Computed values

Task: estimate the DFT-r2SCAN result for Ti5CuGa4 (P4/mmm).
Answer: volume 15.2 Å³ per atom

Q: What does r²SCAN+rVV10 give for Bi2 Ca1 La2 (P4/mbm)?
A: The quadrupole coupling size (La) is 37.1 MHz, the highest NQR line (La) is 7.79 MHz, the field gradient Vzz (Bi) is 4.53 ×10²¹ V/m², the field gradient's asymmetry (Bi) is 0.34, the quadrupole coupling size (Bi) is 46.2 MHz and the highest NQR line (Bi) is 7.62 MHz.

Task: estimate the DFT-r2SCAN result for Pt8Cu3B2 (C2/m).
Answer: mean Bader basin volume (Pt) 17.8 Å³, mean Bader basin volume (Cu) 10.1 Å³ and mean Bader basin volume (B) 5.4 Å³

Task: estimate the DFT-HSE06 result for GdAgTe2 (P-421m).
Answer: computed least direct gap 1.50 eV and computed band gap with spin-orbit coupling 1.47 eV

Task: estimate the DFT-r2SCAN result for Cr2 Gd1 Si2 (I4/mmm).
Answer: site moments (Gd) 7.08 μB

Task: estimate the DFT-r2SCAN result for Ta5Pd2 (I4/mmm).
Answer: elastic constant (C11) 280 GPa, elastic constant (C12) 187 GPa, elastic constant (C13) 170 GPa, elastic constant (C33) 274 GPa, elastic constant (C44) 90.0 GPa and elastic constant (C66) 104 GPa

Q: What does r²SCAN shifted to the HSE06 gap give for Cr1 Na2 S4 Sc1 (P2/m)?
A: The computed onset above band gap is 0.31 eV, the onset of direct absorption at 10 per μm is 2.86 eV, the direct absorption at 589 nm is 0.00 per μm and the efficiency of an ideal solar cell 0.5 μm thick by direct absorption is 8.6 %.

Q: What does DFT-r2SCAN give for Ga1 Ir2 Nb2 Sb1 (I-42d)?
A: The r2SCAN gap without the coupling is 0.55 eV.

Q: What does r²SCAN+rVV10 give for Mg1 Sc1 Te3 Tl1 (P2$_1$/m)?
A: The formation energy is -1.01 eV per atom.

Task: estimate the DFT-HSE06 result for Na4MnSbO6 (P1).
Answer: computed least direct gap 2.90 eV and computed band gap with spin-orbit coupling 2.85 eV

Task: estimate the r²SCAN+U result for Cr1 Mg1 O5 P1 (C2/c).
Answer: electron effective mass 3.10 electron masses

Q: What does DFT-r2SCAN give for Sr2CaNpO6 (P21/c)?
A: The distance to the next valence band of its spin is 0.00 eV and the distance to the valence top of the other spin is 0.73 eV.